Relaxed structures from a DFT study of Hf(MeCp)2Me(OMe) adsorbed on bare W(110)

They can include metastable forms and reference structures, such as a clean host or a free molecule. Learned potentials proposed many of the starting structures, and made any amorphous part.

A slab (C14H20HfOW84), relaxed in r2SCAN+rVV10 with the first 42 atoms held:
120
Lattice="12.9382 0 0 -5.9863 11.47 0 0 0 31" pbc="T T F"
W 3.862 0.273 5
W 11.586 0.819 5
W 6.373 1.365 5
W 1.159 1.912 5
W 8.883 2.458 5
W 3.669 3.004 5
W -1.545 3.55 5
W 6.179 4.096 5
W 0.966 4.643 5
W 8.69 5.189 5
W 3.476 5.735 5
W -1.738 6.281 5
W 5.986 6.827 5
W 0.772 7.374 5
W 8.497 7.92 5
W 3.283 8.466 5
W -1.931 9.012 5
W 5.793 9.558 5
W 0.579 10.104 5
W -4.635 10.651 5
W 3.09 11.197 5
W 0 0 7.235
W 7.724 0.546 7.235
W 2.51 1.092 7.235
W 10.235 1.639 7.235
W 5.021 2.185 7.235
W -0.193 2.731 7.235
W 7.531 3.277 7.235
W 2.317 3.823 7.235
W 10.042 4.37 7.235
W 4.828 4.916 7.235
W -0.386 5.462 7.235
W 7.338 6.008 7.235
W 2.124 6.554 7.235
W -3.09 7.101 7.235
W 4.635 7.647 7.235
W -0.579 8.193 7.235
W 7.145 8.739 7.235
W 1.931 9.285 7.235
W -3.283 9.832 7.235
W 4.441 10.378 7.235
W -0.772 10.924 7.235
W 3.858 0.276 9.475
W 11.59 0.816 9.47
W 6.37 1.369 9.461
W 1.157 1.911 9.476
W 8.885 2.454 9.458
W 3.669 3.005 9.469
W -1.539 3.549 9.471
W 6.184 4.116 9.487
W 0.979 4.652 9.478
W 8.694 5.186 9.464
W 3.491 5.749 9.491
W -1.734 6.281 9.461
W 5.992 6.829 9.474
W 0.772 7.39 9.475
W 8.483 7.903 9.481
W 3.284 8.454 9.477
W -1.937 9.011 9.466
W 5.784 9.544 9.49
W 0.563 10.11 9.451
W -4.637 10.645 9.474
W 3.087 11.181 9.475
W 7.708 0.569 11.612
W 2.506 1.097 11.644
W 10.239 1.629 11.624
W 5.007 2.188 11.635
W 7.549 3.24 11.605
W 2.324 3.815 11.634
W 10.074 4.352 11.602
W 4.825 4.91 11.639
W -0.38 5.445 11.618
W -3.074 7.093 11.601
W -0.605 8.2 11.625
W -3.297 9.838 11.625
W 4.44 10.424 11.649
W -0.792 10.94 11.601
W 6.949 11.466 11.637
W -0.178 2.721 11.65
W 2.092 6.538 11.735
W 7.133 8.715 11.673
W 1.904 9.324 11.7
W 7.393 5.963 11.768
W 4.658 7.632 11.772
C 3.454 9.286 13.531
O 7.53 5.679 13.846
C 2.58 7.104 13.86
C 3.885 7.87 13.868
C 2.028 9.405 13.88
H 4.112 10.114 13.864
C 1.5 8.076 13.952
H -0.692 8.273 13.977
H 7.523 3.651 14.243
H 9.126 4.454 14.279
Hf 6.151 7.115 14.315
H 2.515 6.188 14.441
H -3.231 7.131 14.376
H -4.877 9.714 14.389
H 1.567 10.263 14.351
C 8.065 4.569 14.531
H 4.549 4.764 14.481
C 0.148 7.786 14.52
H -0.059 6.717 14.567
H 4.265 7.864 14.919
C 7.585 9.046 15.096
C 5 5.407 15.259
C -3.381 7.4 15.433
H 5.626 10.044 15.434
H 0.086 8.21 15.53
H 7.953 4.71 15.61
C 8.178 7.902 15.69
H -2.646 8.173 15.666
C 6.3 9.232 15.665
H 5.661 4.755 15.84
H 4.185 5.7 15.928
H -3.155 6.519 16.035
C 7.231 7.363 16.593
C 6.076 8.185 16.585
H 7.368 6.478 17.197
H 5.191 8.036 17.186

A slab (C14H20HfOW84), relaxed in r2SCAN+rVV10 with the first 42 atoms held:
120
Lattice="12.9382 0 0 -5.9863 11.47 0 0 0 31" pbc="T T F"
W 3.862 0.273 5
W 11.586 0.819 5
W 6.373 1.365 5
W 1.159 1.912 5
W 8.883 2.458 5
W 3.669 3.004 5
W -1.545 3.55 5
W 6.179 4.096 5
W 0.966 4.643 5
W 8.69 5.189 5
W 3.476 5.735 5
W -1.738 6.281 5
W 5.986 6.827 5
W 0.772 7.374 5
W 8.497 7.92 5
W 3.283 8.466 5
W -1.931 9.012 5
W 5.793 9.558 5
W 0.579 10.104 5
W -4.635 10.651 5
W 3.09 11.197 5
W 0 0 7.235
W 7.724 0.546 7.235
W 2.51 1.092 7.235
W 10.235 1.639 7.235
W 5.021 2.185 7.235
W -0.193 2.731 7.235
W 7.531 3.277 7.235
W 2.317 3.823 7.235
W 10.042 4.37 7.235
W 4.828 4.916 7.235
W -0.386 5.462 7.235
W 7.338 6.008 7.235
W 2.124 6.554 7.235
W -3.09 7.101 7.235
W 4.635 7.647 7.235
W -0.579 8.193 7.235
W 7.145 8.739 7.235
W 1.931 9.285 7.235
W -3.283 9.832 7.235
W 4.441 10.378 7.235
W -0.772 10.924 7.235
W 0.797 7.361 9.431
W -4.654 10.661 9.437
W 3.863 0.265 9.48
W 11.58 0.821 9.467
W 6.369 1.358 9.496
W 1.158 1.913 9.467
W 8.879 2.461 9.481
W 3.669 2.995 9.459
W -1.542 3.553 9.462
W 6.192 4.09 9.491
W 0.964 4.638 9.47
W 8.698 5.206 9.516
W 3.482 5.729 9.466
W -1.73 6.29 9.483
W 5.989 6.826 9.467
W 8.491 7.92 9.488
W 3.29 8.472 9.47
W -1.938 9.007 9.49
W 5.792 9.555 9.472
W 0.576 10.106 9.482
W 3.088 11.203 9.471
W 12.928 0 11.599
W 7.708 0.545 11.642
W 2.504 1.115 11.612
W 10.221 1.633 11.624
W 4.993 2.152 11.625
W -0.198 2.733 11.617
W 2.311 3.811 11.634
W 10.107 4.348 11.636
W 4.785 4.905 11.585
W -0.358 5.437 11.636
W 2.133 6.555 11.593
W 4.641 7.649 11.622
W -0.511 8.167 11.626
W 7.118 8.719 11.622
W 1.964 9.297 11.615
W -3.307 9.855 11.64
W 4.43 10.392 11.64
W 7.522 3.284 11.732
W 7.351 6.029 11.717
W -0.814 10.842 11.796
W -3.095 7.1 11.877
O 7.191 4.692 13.567
C -1.175 7.777 13.727
C -3.236 8.914 13.68
C -0.861 9.244 13.66
C -2.162 9.988 13.687
H 5.209 4.113 13.816
C -2.628 7.587 13.978
H -4.155 9.144 14.212
H 10.704 2.702 14.255
Hf 9.044 5.461 14.27
H -0.482 7.128 14.254
H -0.046 9.608 14.28
C 5.995 4.659 14.372
H 2.688 0.104 14.618
H 4.432 0.367 14.65
H 7.712 2.134 14.649
H 5.677 5.672 14.603
C -2.332 11.074 14.731
H 7.131 7.519 14.824
C 10.352 3.429 14.973
H -0.888 4.861 15.03
H -2.867 7.236 15.003
H 6.193 4.096 15.286
C -1.859 4.566 15.402
C 7.74 6.901 15.496
C 8.153 2.232 15.649
C 9.149 3.343 15.723
H -2.283 10.64 15.739
H 8.638 1.276 15.862
H 8.313 7.578 16.138
H 7.051 6.371 16.159
H 7.35 2.37 16.374
C -2.621 5.206 16.407
C 9.131 4.452 16.598
H -2.345 6.097 16.951
H 8.345 4.686 17.3

The free adsorbate (C14H20HfO), relaxed in r2SCAN+rVV10:
36
C14H20HfO
Hf -0.019 0.222 0.247
C 2.105 1.553 0.304
C 2.459 0.279 0.82
C 3.381 -0.707 0.185
C 1.772 0.123 2.043
C 1.02 1.298 2.298
C 1.236 2.186 1.226
H 2.45 1.966 -0.633
H 3.115 -1.729 0.456
H 4.413 -0.534 0.503
H 3.345 -0.631 -0.902
H 1.811 -0.749 2.676
H 0.385 1.471 3.154
H 0.802 3.167 1.115
C -2.506 0.488 0.617
C -2.38 0.039 -0.723
C -2.86 -1.268 -1.268
C -1.71 1.056 -1.439
C -1.413 2.116 -0.553
C -1.921 1.768 0.724
H -2.966 -0.071 1.417
H -3.475 -1.117 -2.158
H -3.462 -1.797 -0.53
H -2.032 -1.925 -1.548
H -1.44 1.016 -2.485
H -0.914 3.037 -0.813
H -1.865 2.37 1.617
C -0.553 -1.616 1.441
H -1.371 -2.177 0.978
H 0.312 -2.286 1.484
H -0.848 -1.41 2.476
C 0.623 -1.241 -2.585
O 0.645 -0.74 -1.292
H 0.649 -2.336 -2.57
H 1.494 -0.892 -3.154
H -0.281 -0.932 -3.129

A slab (C14H20HfOW84), relaxed in rev-vdW-DF2 with the first 42 atoms held:
120
Lattice="12.9809 0 0 -6.0061 11.5079 0 0 0 31.1023" pbc="T T F"
W 3.875 0.274 5.016
W 11.624 0.822 5.016
W 6.394 1.369 5.016
W 1.163 1.918 5.016
W 8.912 2.466 5.016
W 3.681 3.014 5.016
W -1.55 3.562 5.016
W 6.199 4.109 5.016
W 0.969 4.658 5.016
W 8.719 5.206 5.016
W 3.487 5.754 5.016
W -1.744 6.302 5.016
W 6.006 6.849 5.016
W 0.774 7.398 5.016
W 8.525 7.946 5.016
W 3.294 8.494 5.016
W -1.937 9.042 5.016
W 5.812 9.589 5.016
W 0.581 10.137 5.016
W -4.65 10.686 5.016
W 3.1 11.234 5.016
W 0 0 7.259
W 7.75 0.548 7.259
W 2.518 1.096 7.259
W 10.269 1.644 7.259
W 5.038 2.192 7.259
W -0.194 2.74 7.259
W 7.556 3.288 7.259
W 2.325 3.836 7.259
W 10.075 4.384 7.259
W 4.844 4.932 7.259
W -0.387 5.48 7.259
W 7.362 6.028 7.259
W 2.131 6.576 7.259
W -3.1 7.124 7.259
W 4.65 7.672 7.259
W -0.581 8.22 7.259
W 7.169 8.768 7.259
W 1.937 9.316 7.259
W -3.294 9.864 7.259
W 4.456 10.412 7.259
W -0.775 10.96 7.259
W 3.87 0.277 9.505
W 11.628 0.818 9.498
W 6.391 1.373 9.49
W 1.161 1.918 9.505
W 8.916 2.461 9.486
W 3.682 3.016 9.498
W -1.544 3.56 9.501
W 6.205 4.13 9.517
W 0.983 4.669 9.508
W 8.723 5.202 9.495
W 3.502 5.769 9.521
W -1.739 6.3 9.49
W 6.014 6.851 9.501
W 0.776 7.415 9.504
W 8.51 7.929 9.511
W 3.295 8.483 9.508
W -1.943 9.041 9.494
W 5.803 9.575 9.519
W 0.566 10.145 9.481
W -4.653 10.68 9.501
W 3.096 11.217 9.506
W 7.73 0.571 11.646
W 7.577 3.252 11.637
W 10.109 4.365 11.642
W -3.084 7.118 11.636
W -0.614 8.232 11.646
W -0.794 10.975 11.643
W 2.515 1.099 11.681
W 10.272 1.637 11.66
W 5.026 2.195 11.67
W -0.177 2.733 11.684
W 2.333 3.829 11.671
W 4.846 4.928 11.673
W -0.383 5.468 11.657
W 7.159 8.748 11.708
W 1.908 9.348 11.741
W -3.307 9.873 11.661
W 4.452 10.459 11.682
W 6.973 11.504 11.668
W 7.42 5.985 11.809
W 2.098 6.559 11.765
W 4.681 7.654 11.803
C 3.464 9.326 13.577
O 7.572 5.721 13.901
C 2.608 7.131 13.911
C 3.911 7.909 13.899
C 2.037 9.427 13.947
H 4.123 10.164 13.912
C 1.527 8.095 14.053
H -0.653 8.31 14.141
H 7.587 3.688 14.325
H 9.193 4.51 14.338
Hf 6.192 7.175 14.353
H -3.201 7.262 14.431
H -4.888 9.797 14.409
H 1.559 10.299 14.394
H 2.562 6.195 14.475
C 8.125 4.62 14.602
H 4.616 4.799 14.58
H -0.029 6.709 14.643
C 0.188 7.785 14.648
H 4.302 7.897 14.957
C 7.611 9.129 15.123
C 5.048 5.473 15.352
H 5.638 10.13 15.445
C -3.379 7.501 15.499
H 8.02 4.778 15.687
C 8.21 7.991 15.737
H 0.169 8.15 15.693
C 6.318 9.316 15.686
H -2.649 8.278 15.772
H 5.724 4.849 15.961
H 4.218 5.777 16.011
H -3.158 6.6 16.089
C 7.258 7.455 16.643
C 6.094 8.274 16.619
H 5.202 8.127 17.225
H 7.398 6.572 17.264

A slab (C14H20HfOW84), relaxed in vdW-DF2 with the first 42 atoms held:
120
Lattice="13.2824 0 0 -6.1456 11.7751 0 0 0 31.8246" pbc="T T F"
W 3.965 0.28 5.133
W 11.894 0.841 5.133
W 6.543 1.401 5.133
W 1.19 1.963 5.133
W 9.119 2.523 5.133
W 3.767 3.084 5.133
W -1.586 3.644 5.133
W 6.343 4.205 5.133
W 0.992 4.766 5.133
W 8.921 5.327 5.133
W 3.568 5.888 5.133
W -1.784 6.448 5.133
W 6.145 7.009 5.133
W 0.792 7.57 5.133
W 8.723 8.131 5.133
W 3.37 8.691 5.133
W -1.982 9.252 5.133
W 5.947 9.812 5.133
W 0.594 10.373 5.133
W -4.758 10.934 5.133
W 3.172 11.495 5.133
W 0 0 7.427
W 7.929 0.56 7.427
W 2.577 1.121 7.427
W 10.507 1.683 7.427
W 5.155 2.243 7.427
W -0.198 2.804 7.427
W 7.731 3.364 7.427
W 2.379 3.925 7.427
W 10.309 4.486 7.427
W 4.956 5.047 7.427
W -0.396 5.607 7.427
W 7.533 6.168 7.427
W 2.181 6.728 7.427
W -3.172 7.29 7.427
W 4.758 7.85 7.427
W -0.594 8.411 7.427
W 7.335 8.972 7.427
W 1.982 9.532 7.427
W -3.37 10.094 7.427
W 4.559 10.654 7.427
W -0.792 11.215 7.427
W 3.958 0.284 9.729
W 11.896 0.835 9.722
W 6.537 1.403 9.711
W 1.186 1.963 9.73
W 9.124 2.519 9.708
W 3.767 3.086 9.72
W -1.579 3.643 9.725
W 6.352 4.227 9.737
W 1.006 4.779 9.732
W 8.927 5.324 9.72
W 3.584 5.907 9.749
W -1.78 6.445 9.711
W 6.157 7.007 9.725
W 0.801 7.588 9.734
W 8.707 8.111 9.733
W 3.368 8.68 9.749
W -1.988 9.253 9.712
W 5.934 9.796 9.744
W 0.582 10.381 9.707
W -4.764 10.929 9.723
W 3.166 11.475 9.733
W 7.899 0.588 11.913
W 10.506 1.677 11.933
W 5.142 2.244 11.942
W 7.757 3.333 11.904
W 2.389 3.921 11.944
W 10.345 4.466 11.918
W 4.964 5.042 11.936
W -0.392 5.606 11.934
W -3.153 7.284 11.906
W -0.638 8.432 11.895
W -3.389 10.102 11.934
W -0.819 11.228 11.924
W 7.126 11.768 11.938
W 2.57 1.124 11.956
W -0.182 2.8 11.957
W 7.317 8.956 11.971
W 4.537 10.701 11.956
W 7.6 6.119 12.107
W 2.147 6.698 12.051
W 4.807 7.819 12.102
W 1.938 9.579 12.051
C 3.494 9.552 13.983
C 3.985 8.125 14.244
O 7.765 5.944 14.286
C 2.682 7.318 14.311
H 4.127 10.376 14.334
C 2.069 9.588 14.384
C 1.622 8.257 14.597
H 9.417 4.78 14.791
H 2.687 6.362 14.823
Hf 6.348 7.387 14.754
H 1.555 10.46 14.761
H 7.841 3.94 14.867
H -4.973 10.035 14.87
H -0.504 8.549 14.954
C 8.364 4.88 15.069
H 4.786 4.975 15.103
H 0.04 6.865 15.1
H -3.242 7.575 15.068
C 0.322 7.905 15.271
H 4.399 8.111 15.281
C 7.798 9.402 15.578
C 5.208 5.682 15.831
H 5.819 10.418 15.785
H 8.278 5.122 16.129
C -3.499 7.789 16.111
C 6.478 9.614 16.076
C 8.365 8.281 16.256
H 0.449 8.049 16.352
H 5.896 5.111 16.465
H 4.388 6.016 16.476
H -2.796 8.552 16.461
H -3.327 6.884 16.697
C 6.208 8.604 17.039
C 7.369 7.78 17.141
H 5.299 8.488 17.609
H 7.479 6.929 17.797
